[DFT (r2SCAN)] amorphous InGaZnO4 (a-InGaZnO4), Ga atom (bonded to 4 O; 3.54 Å from the defect) at an O vacancy holding one H (charge +1; as H on metal; the missing O was bonded to 3 In and 1 Zn; nearest metals Zn at 1.9 Å, In at 2.0 Å, In at 2.4 Å, In at 2.4 Å and Ga at 3.5 Å) (remark: such values missed their lab check; a learned potential made the glass): ⁷¹Ga C_Q = -13.4 MHz, η (EFG) = 0.58